Calculated properties

O6 Pb1 Sn1 Sr2 in #123 | DFT (r2SCAN) | volume: 14.3 Å³ per atom
Cr3Ge in Pm-3n | PET-OMAD-S (machine-learned potential) | volume: 11.6 Å³ per atom
Nb1 O5 Ta1 in #10 | MACE-MPA-0 (machine-learned potential) (remark: doubtful: it relaxed to a cell whose proportions differ from the given one's by over 8%) | volume: 17.5 Å³ per atom
Ge2 Mn1 in #140 | CHGNet 0.3.0 (machine-learned potential) | lowest optical phonon at the zone centre (negative if imaginary): -33.25 cm⁻¹